Simulation summary

When BiNbO4 (phase not stated) is measured, the density is 7.297 g/cm³ (from XRD lattice parameters). When orthorhombic BiNbO4 (bismuth niobate) [#60] is calculated with r2SCAN, the density is 7.14 g cm⁻³ and the atomization energy per atom is 5.63 eV atom⁻¹.

We ran r2SCAN on Hf5Al3 [P63/mcm] and found that its density is 10.04 g cm⁻³, its formation energy with respect to competing phases is 49 meV atom⁻¹, its atomization energy per atom is 5.66 eV atom⁻¹ and its total density of states (TDOS) at E_F is 0.80 per eV per atom.

We ran r2SCAN on xenotime erbium phosphate and found that its density is 6.25 g cm⁻³ and its formation energy with respect to competing phases is -177 meV atom⁻¹.

In the lab, Cu2MgSnSe4 (tetragonal, I-42m) shows a density of 5.197 g/cm³ (polycrystal, calculated from X-ray cell). We ran r²SCAN+rVV10 on kesterite-type copper magnesium tin selenide and found that its density is 5.13 g cm⁻³, its formation energy with respect to competing phases is 29 meV atom⁻¹ and its atomization energy per atom is 3.63 eV atom⁻¹.

When HfFeP [Pnma] (no spin) is calculated with r²SCAN+rVV10, the density is 11.03 g cm⁻³, the atomization energy per atom is 6.01 eV atom⁻¹ and the total density of states (TDOS) at E_F is 0.718 per eV per atom.

When tetragonal Tb2SnTe [#141] is calculated with r2SCAN, the density is 7.79 g cm⁻³, the formation energy with respect to competing phases is -9 meV atom⁻¹ and the total density of states (TDOS) at E_F is 0.15 per eV per atom.

When SmRhBi [Pnma] is calculated with r²SCAN+rVV10, the density is 11.22 g cm⁻³, the formation energy with respect to competing phases is 7 meV atom⁻¹ and the total density of states (TDOS) at E_F is 0.55 per eV per atom.

When ZnGaAsS [R3m] is calculated with PBEsol, the density is 4.78 g cm⁻³ and the formation energy with respect to competing phases is 39 meV atom⁻¹.

We ran r²SCAN+rVV10 on orthorhombic TiNbP [#62] (nonmagnetic calculation) and found that its density is 6.39 g cm⁻³, its atomization energy per atom is 6.20 eV atom⁻¹ and its total density of states (TDOS) at E_F is 0.349 per eV per atom.

We ran r2SCAN on tetragonal LaFeNi8Ge4 [#140] and found that its density is 8.53 g cm⁻³, its formation energy with respect to competing phases is 42 meV atom⁻¹, its atomization energy per atom is 4.74 eV atom⁻¹ and its total density of states (TDOS) at E_F is 0.67 per eV per atom.

We ran r2SCAN on tetragonal Sr2CoReO6 [#87] and found that its density is 7.04 g cm⁻³, its formation energy with respect to competing phases is -10 meV atom⁻¹, its atomization energy per atom is 5.63 eV atom⁻¹ and its total density of states (TDOS) at E_F is 0.26 per eV per atom.

When trigonal Cu2Zn [#164] is calculated with r2SCAN, the density is 8.77 g cm⁻³, the formation energy with respect to competing phases is 50 meV atom⁻¹, the atomization energy per atom is 3.12 eV atom⁻¹ and the total density of states (TDOS) at E_F is 0.26 per eV per atom.

We ran r²SCAN+rVV10 on orthorhombic P4Se3S3 [#26] and found that its density is 3.50 g cm⁻³, its formation energy with respect to competing phases is 158 meV atom⁻¹ and its atomization energy per atom is 3.14 eV atom⁻¹.

When rhombohedral ZnPbBiAs [#160] is calculated with r²SCAN+rVV10, the density is 7.46 g cm⁻³, the formation energy with respect to competing phases is 206 meV atom⁻¹, the atomization energy per atom is 2.51 eV atom⁻¹ and the total density of states (TDOS) at E_F is 0.25 per eV per atom.

We ran r2SCAN on orthorhombic OsAl6 [#63] and found that its density is 5.36 g cm⁻³, its formation energy with respect to competing phases is 7 meV atom⁻¹, its atomization energy per atom is 4.53 eV atom⁻¹ and its total density of states (TDOS) at E_F is 0.25 per eV per atom.

We ran r²SCAN+U on monoclinic Ba16Mn7GeO32 [#12] and found that its density is 6.40 g cm⁻³ and its formation energy with respect to competing phases is 42 meV atom⁻¹.